First-principles data

DD-r2SCAN predicts that the vacancy–Sc complex (V_Si–Sc_Si) in 4H-silicon carbide (first defect on the hexagonal (h) and second on the cubic (k) Si site, net magnetic moment 3 μB when the charge is -2 and 2 μB when it is -3) (remark: the same atoms are lower as another defect; the spin is unsure; the pair isn't bound at some charges; from an extrapolated curve; such barriers missed their lab check, and real ones can be far lower) has a classical capture barrier from the configuration-coordinate curves (electron capture at charge -2) of 0.05 eV.
HISS predicts that Mo on the Ga site in monoclinic gallia (Ga site surrounded by 6 O atoms averaging 2.00 Å away, m_tot(q = +3) = 0 μB, m_tot(q = +2) = 1 μB, q = +3 not in its ground-state configuration) (remark: the host also self-traps holes; such barriers missed their lab check, and real ones can be far lower) has a classical capture barrier from the configuration-coordinate curves (hole capture at charge +2) of 0.01 eV and a Marcus capture barrier (hole capture at charge +2) of 0.01 eV.
hybrid DFT (HSE06) gives N on the O site in m-zirconium oxide (O site surrounded by 3 Zr atoms averaging 2.09 Å away, m_tot(q = +4) = 1 μB, m_tot(q = +3) = 0 μB, q = +3 not in its ground-state configuration) (remark: it has rearranged away from the named sites; one charge is never the lowest (negative U); the host also self-traps holes; from an extrapolated curve; such barriers missed their lab check, and real ones can be far lower) a classical capture barrier from the configuration-coordinate curves (hole capture at charge +3) of 0.00 eV.
hybrid DFT (HSE06) predicts that Al on Zn's site next to a vacancy of In in InGaZnO4 in P2/m (with its cations ordered, on the In site with 6 O neighbours at a mean 2.19 Å, net spin 1 μB at charge +1 and 2 μB at charge 0, in a metastable form at charge +1) (remark: the same atoms are lower as another defect; may be a broken-symmetry spin state; one charge is never the lowest (negative U); the spin is unsure; the carrier changes its orbital on the way; such barriers missed their lab check, and real ones can be far lower) has a classical capture barrier from the configuration-coordinate curves (hole capture at charge 0) of 0.10 eV.
DD-r2SCAN predicts that Sb on the Si site in sinoite (disilicon dinitride oxide) (total magnetic moment 1 μB for q = 0 and 0 μB for q = -1) (remark: such barriers missed their lab check, and real ones can be far lower) has a classical capture barrier from the configuration-coordinate curves (electron capture at charge 0) of 1.23 eV, a Marcus capture barrier (electron capture at charge 0) of 1.05 eV and a Marcus capture barrier (hole capture at charge -1) of 1.48 eV.
HISS predicts that Ag on the Hf site in ordered Hf0.5Zr0.5O2 in Pc, no. 7 (total magnetic moment 1 μB for q = -2 and 0 μB for q = -3) (remark: the host also self-traps holes; from an extrapolated curve; such barriers missed their lab check, and real ones can be far lower) has a classical capture barrier from the configuration-coordinate curves (hole capture at charge -3) of 1.28 eV.
DFT (r2SCAN) gives a vacancy of Hf next to interstitial H in monoclinic HfO2 in P21/c (net spin 1 μB at charge -2 and 0 μB at charge -3) (remark: one charge is never the lowest (negative U); such barriers missed their lab check, and real ones can be far lower) a classical capture barrier from the configuration-coordinate curves (electron capture at charge -2) of 1.10 eV.
DFT (r2SCAN) gives N on the O site in rutile germanium oxide (net spin moment: 0 μB for charge +5, 1 μB for charge +4, metastable defect configuration for charge +4) (remark: it has rearranged away from the named sites; the same atoms are lower as another defect; an unsure charge correction; such barriers missed their lab check, and real ones can be far lower) a classical capture barrier from the configuration-coordinate curves (hole capture at charge +4) of 0.00 eV.
DFT (r2SCAN) predicts that Ni on the Y site in cubic yttrium(III) oxide in Ia-3, no. 206 (Y site surrounded by 6 O atoms averaging 2.28 Å away, m_tot(q = -2) = 1 μB, m_tot(q = -3) = 0 μB, q = -3 not in its ground-state configuration) (remark: it has rearranged away from the named sites; a lower electronic state was found; such barriers missed their lab check, and real ones can be far lower) has a classical capture barrier from the configuration-coordinate curves (electron capture at charge -2) of 0.34 eV and a Marcus capture barrier (electron capture at charge -2) of 0.27 eV.
DFT (r2SCAN) gives Co on C's site in C in Fd-3m (net spin 2 μB at charge -1 and 3 μB at charge -2) (remark: the carrier changes its orbital on the way; such barriers missed their lab check, and real ones can be far lower) a classical capture barrier from the configuration-coordinate curves (electron capture at charge -1) of 0.00 eV and a Marcus capture barrier (electron capture at charge -1) of 0.00 eV.
hybrid DFT (HSE06) predicts that the Sn–Ga complex (Sn_Si–Ga_Si) in Si (silicon) (total magnetic moment 1 μB for q = 0 and 0 μB for q = -1) (remark: the pair isn't bound at some charges; from an extrapolated curve; such barriers missed their lab check, and real ones can be far lower) has a classical capture barrier from the configuration-coordinate curves (electron capture at charge 0) of 0.81 eV, a Marcus capture barrier (electron capture at charge 0) of 1.21 eV, a classical capture barrier from the configuration-coordinate curves (hole capture at charge -1) of 0.03 eV and a Marcus capture barrier (hole capture at charge -1) of 0.01 eV.
DFT (r2SCAN) gives Au on Zn's site in zinc-blende ZnSe in F-43m (net spin 2 μB at charge +1 and 1 μB at charge 0) (remark: such barriers missed their lab check, and real ones can be far lower) a classical capture barrier from the configuration-coordinate curves (hole capture at charge 0) of 0.01 eV.
hybrid DFT (HSE06) gives a Mg vacancy in MgO (magnesia) (total magnetic moment 1 μB for q = -1 and 0 μB for q = -2) (remark: from an extrapolated curve; such barriers missed their lab check, and real ones can be far lower) a classical capture barrier from the configuration-coordinate curves (hole capture at charge -2) of 0.01 eV and a Marcus capture barrier (hole capture at charge -2) of 0.00 eV.
DD-r2SCAN gives the P–Ca complex (P_N–Ca_Ga) in GaN (gallium(III) nitride) (net spin moment: 0 μB for charge +1, 1 μB for charge 0, metastable defect configuration for charge +1) (remark: it has rearranged away from the named sites; one vibration describes it poorly; such barriers missed their lab check, and real ones can be far lower) a classical capture barrier from the configuration-coordinate curves (electron capture at charge +1) of 0.00 eV.
DFT (r2SCAN) predicts that interstitial H in BN in F-43m (net spin 1 μB at charge 0 and 0 μB at charge -1, in a metastable form at charge 0) (remark: from an extrapolated curve; such barriers missed their lab check, and real ones can be far lower) has a classical capture barrier from the configuration-coordinate curves (hole capture at charge -1) of 0.78 eV.
HISS gives the vacancy–Zn complex (V_In–Zn_In) in bixbyite indium sesquioxide (6-fold O-coordinated In site (mean distance 2.18 Å) and 6-fold O-coordinated In site (mean distance 2.19 Å), total magnetic moment 2 μB for q = 0 and 1 μB for q = -1) (remark: a lower electronic state was found; such barriers missed their lab check, and real ones can be far lower) a classical capture barrier from the configuration-coordinate curves (electron capture at charge 0) of 0.03 eV and a Marcus capture barrier (electron capture at charge 0) of 0.02 eV.
HISS predicts that the vacancy–Mg complex (V_O–Mg_Si) in quartz (silicon dioxide) in P3_221, no. 154 (net spin moment: 1 μB for charge -1, 0 μB for charge -2, metastable defect configuration for charge -2) (remark: such barriers missed their lab check, and real ones can be far lower) has a classical capture barrier from the configuration-coordinate curves (electron capture at charge -1) of 0.09 eV, a Marcus capture barrier (electron capture at charge -1) of 0.12 eV and a Marcus capture barrier (hole capture at charge -2) of 2.40 eV.
DD-r2SCAN gives Mn on Ga's site in zinc-blende GaP in F-43m (net spin 4 μB at charge 0 and 5 μB at charge -1) (remark: from an extrapolated curve; such barriers missed their lab check, and real ones can be far lower) a classical capture barrier from the configuration-coordinate curves (hole capture at charge -1) of 0.29 eV.
DD-r2SCAN gives the H–Cu complex (H_i–Cu_Ga) in GaAs (gallium(III) arsenide) (total magnetic moment 1 μB for q = 0 and 0 μB for q = -1) (remark: such barriers missed their lab check, and real ones can be far lower) a classical capture barrier from the configuration-coordinate curves (electron capture at charge 0) of 2.29 eV and a Marcus capture barrier (hole capture at charge -1) of 0.11 eV.
hybrid DFT (HSE06) predicts that the H–Sc complex (H_i–Sc_Al) in AlN (aluminum nitride) (net spin moment: 0 μB for charge +1, 1 μB for charge 0, metastable defect configuration for charge 0) (remark: one charge is never the lowest (negative U); the carrier changes its orbital on the way; from an extrapolated curve; such barriers missed their lab check, and real ones can be far lower) has a classical capture barrier from the configuration-coordinate curves (electron capture at charge +1) of 0.01 eV.
DFT (r2SCAN) predicts that Cr on the Ga site in CuAu-I ordered In0.5Ga0.5As in P-4m2, no. 115 (total magnetic moment 3 μB for q = 0 and 4 μB for q = -1) (remark: one charge would lose its carrier to a band; from an extrapolated curve; such barriers missed their lab check, and real ones can be far lower) has a classical capture barrier from the configuration-coordinate curves (electron capture at charge 0) of 0.18 eV and a classical capture barrier from the configuration-coordinate curves (hole capture at charge -1) of 0.25 eV.
HISS predicts that In on Zn's site next to interstitial H in wurtzite ZnO in P63mc (net spin 1 μB at charge +1 and 0 μB at charge 0, in a metastable form at charge +1) (remark: one charge is never the lowest (negative U); the pair isn't bound at some charges; such barriers missed their lab check, and real ones can be far lower) has a classical capture barrier from the configuration-coordinate curves (electron capture at charge +1) of 0.02 eV, a Marcus capture barrier (electron capture at charge +1) of 0.05 eV, a classical capture barrier from the configuration-coordinate curves (hole capture at charge 0) of 0.21 eV and a Marcus capture barrier (hole capture at charge 0) of 0.06 eV.
hybrid DFT (HSE06) gives Ga on the Ti site in rutile titania in P4_2/mnm, no. 136 (total magnetic moment 2 μB for q = +1 and 1 μB for q = 0) (remark: depends on the cell's size; the host also self-traps holes; from an extrapolated curve; such barriers missed their lab check, and real ones can be far lower) a classical capture barrier from the configuration-coordinate curves (hole capture at charge 0) of 0.19 eV and a Marcus capture barrier (hole capture at charge 0) of 0.19 eV.
hybrid DFT (HSE06) gives C on the O site in A-type lanthanum(III) oxide (total magnetic moment 2 μB for q = 0 and 1 μB for q = -1) (remark: the carrier changes its orbital on the way; the host also self-traps holes; from an extrapolated curve; such barriers missed their lab check, and real ones can be far lower) a classical capture barrier from the configuration-coordinate curves (hole capture at charge -1) of 1.74 eV.
DD-r2SCAN predicts that the vacancy–F complex (V_O–F_O) in alpha-aluminium oxide in R-3c, no. 167 (net spin moment: 0 μB for charge +3, 1 μB for charge +2, metastable defect configuration for charge +2) (remark: the pair isn't bound at some charges; such barriers missed their lab check, and real ones can be far lower) has a classical capture barrier from the configuration-coordinate curves (electron capture at charge +3) of 2.46 eV, a Marcus capture barrier (electron capture at charge +3) of 1.79 eV, a classical capture barrier from the configuration-coordinate curves (hole capture at charge +2) of 1.30 eV and a Marcus capture barrier (hole capture at charge +2) of 1.26 eV.
HISS predicts that Sc on the Ce site in ceria (cerium(IV) oxide) in Fm-3m, no. 225 (total magnetic moment 2 μB for q = +1 and 1 μB for q = 0) (remark: the same atoms are lower as another defect; the carrier changes its orbital on the way; from an extrapolated curve; such barriers missed their lab check, and real ones can be far lower) has a classical capture barrier from the configuration-coordinate curves (electron capture at charge +1) of 0.41 eV and a classical capture barrier from the configuration-coordinate curves (hole capture at charge 0) of 0.01 eV.
DFT (r2SCAN) predicts that Ni on the Ti site in antiferrodistortive strontium titanium oxide (total magnetic moment 0 μB for q = 0 and 1 μB for q = -1) (remark: one charge is never the lowest (negative U); depends on the cell's size; may include a distortion of the host itself; from an extrapolated curve; such barriers missed their lab check, and real ones can be far lower) has a classical capture barrier from the configuration-coordinate curves (electron capture at charge 0) of 0.05 eV.